Calculated properties

According to HSE06, oxygen-site hydrogen (4-fold site) in Cu₃NiO₆ (Cmmm, no. 65) (1 in 18) (remark: doubtful: it includes the strain energy of another functional's geometry) has a ΔE_sub of 0.99 eV. According to AM05, arsenic-site tellurium in Ni₂MgAsO₆ (R3, no. 146) (1 in 4) (remark: doubtful: it includes the strain energy of another functional's geometry) has a ΔE_sub of 1.18 eV. At the LDA level, sulfur-site nitrogen (site 4 of 6) in Sn₄ZrS₆Se₄ (P3m1, no. 156) (1 in 18) (remark: doubtful: it includes the strain energy of another functional's geometry) shows a ΔE_sub of 2.75 eV. At the PET-OMat-S (machine-learned potential) level, Ag substituting for Au (next to 9 Au and 1 In) in Au5In (P4/mmm) (1 in 20) shows a ΔE_sub of -0.06 eV. According to MACE-MPA-0+D3(BJ) (machine-learned potential), oxygen-site selenium (site 1 of 3) in BiBO₃ (P2₁/c, no. 14) (1 in 24) has a ΔE_sub of 4.20 eV. According to HSE06, a substitutional tin impurity in body-centered cubic V (1 in 32) (remark: doubtful: it includes the strain energy of another functional's geometry) has a ΔE_sub of -1.04 eV. At the LDA level, tellurium-site bismuth (site 7 of 8) in ordered HgS₀.₁Se₀.₁Te₀.₈ (P1, no. 1) (1 in 16) (remark: doubtful: it includes the strain energy of another functional's geometry) shows a ΔE_sub of 1.02 eV. According to MACE-MPA-0 (machine-learned potential), a substitutional cadmium impurity in body-centered cubic W (1 in 32) has a ΔE_sub of 2.38 eV. At the r2SCAN level, Sb substituting for Zn (site 1 of 4) in Cd2Zn4SeTe5 (P1) (1 in 8) shows a ΔE_sub of 2.54 eV. At the r2SCAN level, Ta substituting for Hf in CaY2HfAs4 (P2/m) (1 in 4) shows a ΔE_sub of 2.07 eV. According to HSE06, niobium-site gallium in Cr3Si-type PtNb₃ (1 in 24) has a ΔE_sub of -0.37 eV. At the PBEsol level, beryllium-site antimony in BeCN₂ (I4̄2d, no. 122) (1 in 12) shows a ΔE_sub of 5.38 eV.